First-principles data

YCoAl2 (Cmcm), +1.5% uniaxial strain along [100], other dimensions held
functional: DFT (r2SCAN)
remark: without LO-TO splitting
highest optical phonon frequency at Γ: 352 cm⁻¹

Pb4SSe2Te (R3m)
functional: PET-OMAD-S (machine-learned potential)
remark: without LO-TO splitting
highest optical phonon frequency at Γ: 186 cm⁻¹